Simulation summary

Within HSE, RbKCdSn (Amm2) is found to have a calculated smallest direct band-gap energy Eg,dir of 0.69 eV, a calculated band gap with SOC of 0.38 eV and a calculated minimum direct band gap with spin-orbit coupling of 0.70 eV.
Within r²SCAN, BaSrAgGe3 (Fmmm) is found to have a ⟨V_Bader⟩(Ba) of 27.7 Å³, a ⟨V_Bader⟩(Sr) of 20.9 Å³, a ⟨V_Bader⟩(Ag) of 26.4 Å³ and a ⟨V_Bader⟩(Ge) of 28.4 Å³.
Within HSE, CsLiUBr6 (P-31c) is found to have a calculated Eg of 3.13 eV.
Na3Tl3HgCl8 (R-3m) was studied in r2SCAN+rVV10 shifted to the HSE06 gap, where its direct optical absorption onset E_onset at 1 μm⁻¹ equals 3.97 eV, its calculated onset energy in excess of the band gap Eg equals 0.40 eV, its direct optical absorption onset E_onset at 10 μm⁻¹ equals 4.91 eV, its direct optical absorption coefficient α at λ = 589 nm equals 0.00 per μm and its ideal PCE at 0.5 μm absorber thickness (direct transitions only) equals 0.2 %.